DFT results

1. tetragonal Ge1 Sc1 Zr1 [No. 139]: r2SCAN meta-GGA formation enthalpy -0.73 eV/atom
2. trigonal Cu1 Ni1 Sb2 [No. 164]: r2SCAN meta-GGA formation enthalpy -0.13 eV/atom
3. tetragonal Ag4 Au5 Mn1 [No. 123]: r2SCAN meta-GGA formation enthalpy -0.10 eV/atom
4. orthorhombic C1 Ga1 V3 [No. 63]: r2SCAN meta-GGA formation enthalpy -0.49 eV/atom
5. hexagonal In2 Ni1 Sc6 [No. 189]: r2SCAN meta-GGA formation enthalpy -0.43 eV/atom
6. monoclinic C5H8S2 [No. 14]: r2SCAN+rVV10 formation enthalpy 0.01 eV/atom
7. Cs2Pt(CN)4Cl2 [C2/c]: r2SCAN meta-GGA formation enthalpy -0.35 eV/atom
8. monoclinic Ag1 P2 Se6 [No. 15]: r2SCAN+rVV10 formation enthalpy -0.01 eV/atom
9. cubic Ir7 Zn1 [No. 225]: r2SCAN meta-GGA formation enthalpy -0.04 eV/atom
10. rhombohedral Fe5 O24 P6 Sn1 [No. 146]: r2SCAN+U formation enthalpy -2.19 eV/atom
11. orthorhombic Cs2 Hf1 Mn1 Se4 [No. 70]: r2SCAN+rVV10 formation enthalpy -1.41 eV/atom
12. C14H12CdN8S2 [C2/c]: r2SCAN+rVV10 formation enthalpy 0.01 eV/atom
13. triclinic As1 Na1 Np1 O6 [No. 2]: r2SCAN+U formation enthalpy -2.30 eV/atom
14. rhombohedral Al1 O12 Rb2 Te3 [No. 166]: r2SCAN meta-GGA formation enthalpy -1.53 eV/atom
15. monoclinic Ce2 Nd1 Rb3 Se6 [No. 12]: r2SCAN+rVV10 formation enthalpy -2.02 eV/atom
16. tetragonal In1 Ni1 O6 Te1 [No. 102]: r2SCAN+U formation enthalpy -1.29 eV/atom
17. orthorhombic Cd2 Cl6 Cs1 In1 [No. 63]: r2SCAN+rVV10 formation enthalpy -1.50 eV/atom
18. CuFe3Cr8S16 [P-4m2]: r2SCAN meta-GGA formation enthalpy -0.94 eV/atom
19. orthorhombic Al5 Au5 Ba2 [No. 38]: r2SCAN meta-GGA formation enthalpy -0.69 eV/atom
20. triclinic Au1 Cl6 F2 [No. 2]: r2SCAN+rVV10 formation enthalpy -0.49 eV/atom
21. ScTi2W [P4/mmm]: r2SCAN meta-GGA formation enthalpy 0.09 eV/atom
22. hexagonal Ga3 Rh1 Y8 [No. 186]: r2SCAN meta-GGA formation enthalpy -0.57 eV/atom
23. rhombohedral As2 Cu1 K2 Rb3 [No. 166]: r2SCAN+rVV10 formation enthalpy -0.46 eV/atom
24. CaLa4Pt4 [I4/m]: r2SCAN meta-GGA formation enthalpy -1.11 eV/atom